[r2SCAN meta-GGA] amorphous In-Zn-O with In:Zn = 5:1, O atom (bonded to 3 In and 1 Zn; 2.93 Å from the defect) at an O vacancy (charge 0; the missing O was bonded to 4 In; nearest metals In at 1.9 Å, In at 1.9 Å, In at 2.3 Å, In at 2.4 Å and In at 3.8 Å) (remark: such values missed their lab check; a learned potential made the glass; it may ionize in a larger cell): quadrupole coupling C_Q of ¹⁷O = 2.64 MHz, field-gradient asymmetry η = 0.75
[LAK on r2SCAN geometries] amorphous 1:1:2 indium-gallium-zinc oxide, O atom (bonded to 4 Zn; 3.94 Å from the defect) at interstitial H (charge +1; as a hydroxyl; nearest metals Zn at 2.4 Å, In at 2.6 Å, In at 2.7 Å, Zn at 2.9 Å and Zn at 3.0 Å) (remark: such values missed their lab check; a learned potential made the glass): quadrupole coupling C_Q of ¹⁷O = 3.24 MHz
[LAK on r2SCAN geometries] amorphous 1:4:1 indium-gallium-zinc oxide, O atom (bonded to 2 In and 2 Ga; 3.77 Å from the defect) at interstitial H (charge +1; as a hydroxyl; nearest metals Zn at 2.4 Å, Ga at 2.6 Å, In at 2.7 Å, Ga at 2.9 Å and Ga at 3.3 Å) (remark: such values missed their lab check; a learned potential made the glass): quadrupole coupling C_Q of ¹⁷O = -1.40 MHz
[HSE06 on r2SCAN geometries] amorphous 2:3:1 indium-gallium-zinc oxide, O atom (bonded to 2 In and 1 Zn; to 2 In, 1 Ga and 1 Zn without the defect; 2.24 Å from the defect) at an O vacancy (charge +2; the missing O was bonded to 2 In and 2 Zn; nearest metals In at 1.8 Å, Zn at 2.0 Å, Zn at 2.3 Å, In at 3.0 Å and Ga at 3.3 Å) (remark: such values missed their lab check; a learned potential made the glass): quadrupole coupling C_Q of ¹⁷O = 5.91 MHz
[HSE06 on r2SCAN geometries] glassy Ga₂O₃, O atom (bonded to 3 Ga; 2.82 Å from the defect) at an O vacancy holding one H (charge +1; as H on metal; the missing O was bonded to 3 Ga; nearest metals Ga at 1.8 Å, Ga at 2.1 Å, Ga at 2.4 Å, Ga at 3.2 Å and Ga at 3.5 Å) (remark: such values missed their lab check; a learned potential made the glass): quadrupole coupling C_Q of ¹⁷O = 6.76 MHz
[HSE06 on r2SCAN geometries] amorphous InGaZnO4, O atom (bonded to 1 In and 3 Ga; 3.14 Å from the defect) at an O vacancy holding one H (charge -1; as H on metal; the missing O was bonded to 2 In, 1 Ga and 1 Zn; nearest metals In at 1.8 Å, Zn at 1.9 Å, Ga at 2.3 Å, In at 2.6 Å and Zn at 3.0 Å) (remark: such values missed their lab check; a learned potential made the glass; it may ionize in a larger cell; metals trap two of the electrons, and in HSE06 such forms are almost never as stable as charge +1): quadrupole coupling C_Q of ¹⁷O = -3.05 MHz
[r2SCAN meta-GGA] amorphous Ga-Zn oxide (Ga:Zn = 5:1), O atom (bonded to 3 Ga; 2.91 Å from the defect) at an O vacancy holding one H (charge -1; as H on metal; the missing O was bonded to 3 Ga; nearest metals Ga at 1.5 Å, Ga at 1.5 Å, Ga at 1.8 Å, Ga at 3.3 Å and Ga at 3.5 Å) (remark: such values missed their lab check; a learned potential made the glass; metals trap two of the electrons): quadrupole coupling C_Q of ¹⁷O = 6.53 MHz, field-gradient asymmetry η = 0.45
[HSE06 on r2SCAN geometries] amorphous In-Ga-Zn oxide (In:Ga:Zn = 2:1:3), O atom (bonded to 1 In and 4 Zn; 2.81 Å from the defect) at interstitial H (charge -1; as a hydroxyl; nearest metals Zn at 2.3 Å, Zn at 2.4 Å, Zn at 2.5 Å, Zn at 2.6 Å and In at 2.8 Å) (remark: such values missed their lab check; a learned potential made the glass; metals trap two of the electrons, and in HSE06 such forms are almost never as stable as charge +1; includes a lasting rearrangement of the glass): quadrupole coupling C_Q of ¹⁷O = 3.20 MHz
[r2SCAN meta-GGA] amorphous In-Zn-O with In:Zn = 2:1, O atom (bonded to 4 Zn; 2.95 Å from the defect) at interstitial H (charge -1; as H on metal; nearest metals Zn at 1.6 Å, Zn at 1.8 Å, Zn at 2.9 Å, In at 2.9 Å and In at 3.1 Å) (remark: such values missed their lab check; a learned potential made the glass; usually not the lowest form at this charge): quadrupole coupling C_Q of ¹⁷O = 2.20 MHz, field-gradient asymmetry η = 0.84
[HSE06 on r2SCAN geometries] amorphous In-Ga-O with In:Ga = 1:5, O atom (bonded to 3 Ga; 2.29 Å from the defect) at an O vacancy (charge 0; the missing O was bonded to 3 Ga; nearest metals Ga at 1.4 Å, Ga at 1.7 Å, Ga at 2.8 Å, Ga at 3.1 Å and Ga at 3.3 Å) (remark: such values missed their lab check; a learned potential made the glass; includes a lasting rearrangement of the glass): quadrupole coupling C_Q of ¹⁷O = 4.71 MHz
[r2SCAN with semicore states] amorphous In-Ga-O with In:Ga = 3:1, O atom (bonded to 2 In and 2 Ga at 1.85 to 2.44 Å), defect-free, quenched sample 8 (remark: such values missed their lab check; a learned potential made the glass): quadrupole coupling C_Q of ¹⁷O = 2.85 MHz
[r2SCAN with semicore states] amorphous Ga-Zn-O with Ga:Zn = 1:5, O atom (bonded to 1 Ga and 2 Zn at 1.83 to 1.98 Å) (the lower in coupling of 2 such), defect-free, quenched sample 5 (remark: such values missed their lab check; a learned potential made the glass): quadrupole coupling C_Q of ¹⁷O = -4.94 MHz
[r2SCAN meta-GGA] amorphous In-Ga-O with In:Ga = 2:1, O atom (bonded to 2 In and 2 Ga; 3.31 Å from the defect) at an O vacancy (charge 0; the missing O was bonded to 1 In and 2 Ga; nearest metals In at 1.5 Å, Ga at 1.9 Å, In at 3.2 Å, Ga at 3.2 Å and Ga at 3.4 Å) (remark: such values missed their lab check; a learned potential made the glass; includes a lasting rearrangement of the glass): quadrupole coupling C_Q of ¹⁷O = -2.50 MHz, field-gradient asymmetry η = 0.87
[LAK on r2SCAN geometries] amorphous 1:3:6 indium-gallium-zinc oxide, O atom (bonded to 1 Ga and 2 Zn; 4.00 Å from the defect) at interstitial H (charge +1; as a hydroxyl; nearest metals Zn at 2.4 Å, Zn at 2.4 Å, Zn at 2.5 Å, Ga at 2.6 Å and Zn at 2.6 Å) (remark: such values missed their lab check; a learned potential made the glass): quadrupole coupling C_Q of ¹⁷O = 3.00 MHz
[r2SCAN meta-GGA] amorphous Ga-Zn-O with Ga:Zn = 1:2, O atom (bonded to 3 Ga; 2.34 Å from the defect) at an O vacancy holding two H (charge +2; as one H on metal and a hydroxyl; the missing O was bonded to 2 Ga and 1 Zn; nearest metals Ga at 1.9 Å, Ga at 1.9 Å, Ga at 2.9 Å, Zn at 3.0 Å and Zn at 3.3 Å) (remark: such values missed their lab check; a learned potential made the glass): quadrupole coupling C_Q of ¹⁷O = 6.31 MHz, field-gradient asymmetry η = 0.64
[LAK on r2SCAN geometries] amorphous 3:2:1 indium-gallium-zinc oxide, O atom (bonded to 3 In and 1 Ga; 3.23 Å from the defect) at interstitial H (charge +1; as a hydroxyl; nearest metals Ga at 2.4 Å, In at 2.6 Å, Ga at 2.7 Å, Ga at 2.7 Å and In at 3.2 Å) (remark: such values missed their lab check; a learned potential made the glass): quadrupole coupling C_Q of ¹⁷O = 0.89 MHz
[HSE06 on r2SCAN geometries] amorphous Ga-Zn-O with Ga:Zn = 2:1, O atom (bonded to 2 Ga and 2 Zn; 2.94 Å from the defect) at interstitial H (charge -1; as H on metal; nearest metals Zn at 1.7 Å, Ga at 1.7 Å, Ga at 2.8 Å, Ga at 3.0 Å and Ga at 3.4 Å) (remark: such values missed their lab check; a learned potential made the glass; usually not the lowest form at this charge): quadrupole coupling C_Q of ¹⁷O = 2.45 MHz
[r2SCAN meta-GGA] amorphous Ga-Zn-O with Ga:Zn = 1:1, O atom (bonded to 2 Ga and 2 Zn; 3.57 Å from the defect) at an O vacancy with one H 2.5 Å away (charge -1; as H on metal; the missing O was bonded to 1 Ga and 2 Zn; the metals nearest to the vacant site are Ga at 1.6 Å, Zn at 1.7 Å, Zn at 2.2 Å, Ga at 2.9 Å and Ga at 3.3 Å) (remark: such values missed their lab check; a learned potential made the glass; metals trap two of the electrons): quadrupole coupling C_Q of ¹⁷O = -3.18 MHz, field-gradient asymmetry η = 0.29
[r2SCAN meta-GGA] amorphous In-Zn oxide (In:Zn = 1:5), O atom (bonded to 4 Zn; to 5 Zn without the defect; 3.78 Å from the defect) at interstitial H (charge -1; as a hydroxyl; nearest metals Zn at 2.4 Å, Zn at 2.4 Å, Zn at 2.4 Å, Zn at 2.6 Å and Zn at 2.7 Å) (remark: such values missed their lab check; a learned potential made the glass; metals trap two of the electrons, and in HSE06 such forms are almost never as stable as charge +1; includes a lasting rearrangement of the glass): quadrupole coupling C_Q of ¹⁷O = 3.70 MHz, field-gradient asymmetry η = 0.38
[HSE06 on r2SCAN geometries] amorphous 3:1:1 indium-gallium-zinc oxide, O atom (bonded to 3 In; to 4 In without the defect; 2.45 Å from the defect) at interstitial H (charge +1; as a hydroxyl; nearest metals In at 2.6 Å, In at 2.6 Å, In at 2.6 Å, Ga at 2.7 Å and In at 2.8 Å) (remark: such values missed their lab check; a learned potential made the glass; includes a lasting rearrangement of the glass): quadrupole coupling C_Q of ¹⁷O = 4.34 MHz
[HSE06 on r2SCAN geometries] amorphous 1:1:4 indium-gallium-zinc oxide, O atom (bonded to 2 In, 1 Ga and 1 Zn; 3.88 Å from the defect) at an O vacancy with one H 3.0 Å away (charge -1; as H on metal; the missing O was bonded to 1 In and 2 Zn; the metals nearest to the vacant site are In at 1.5 Å, Zn at 1.7 Å, Zn at 2.6 Å, Ga at 3.1 Å and Zn at 3.1 Å) (remark: such values missed their lab check; a learned potential made the glass; metals trap two of the electrons, and in HSE06 such forms are almost never as stable as charge +1; the sign means little, as η is near 1): quadrupole coupling C_Q of ¹⁷O = 2.95 MHz
[LAK on r2SCAN geometries] amorphous In-Ga-O with In:Ga = 1:2, O atom (of a hydroxyl; neighbours Ga at 1.85 Å (which has 4 O), In at 2.25 Å (4 O); H at 0.973 Å; 0.97 Å from the defect) at interstitial H (charge -1; as a hydroxyl; nearest metals Ga at 2.5 Å, Ga at 2.6 Å, In at 2.7 Å, In at 3.2 Å and Ga at 3.2 Å) (remark: such values missed their lab check; a learned potential made the glass; metals trap two of the electrons, and in HSE06 such forms are almost never as stable as charge +1): quadrupole coupling C_Q of ¹⁷O = -6.55 MHz, field-gradient asymmetry η = 0.77
[LAK on r2SCAN geometries] amorphous In-Zn-O with In:Zn = 1:2, O atom (bonded to 3 In and 1 Zn; 2.89 Å from the defect) at an O vacancy (charge +2; the missing O was bonded to 3 In and 1 Zn; nearest metals In at 2.2 Å, Zn at 2.2 Å, In at 2.5 Å, In at 2.5 Å and Zn at 3.2 Å) (remark: such values missed their lab check; a learned potential made the glass; includes a lasting rearrangement of the glass): quadrupole coupling C_Q of ¹⁷O = -3.43 MHz
[LAK on r2SCAN geometries] amorphous In-Zn-O with In:Zn = 1:3, O atom (bonded to 1 In and 3 Zn; 3.57 Å from the defect) at interstitial H (charge +1; as a hydroxyl; nearest metals Zn at 2.2 Å, Zn at 2.3 Å, Zn at 2.5 Å, Zn at 2.7 Å and Zn at 2.7 Å) (remark: such values missed their lab check; a learned potential made the glass): quadrupole coupling C_Q of ¹⁷O = 0.78 MHz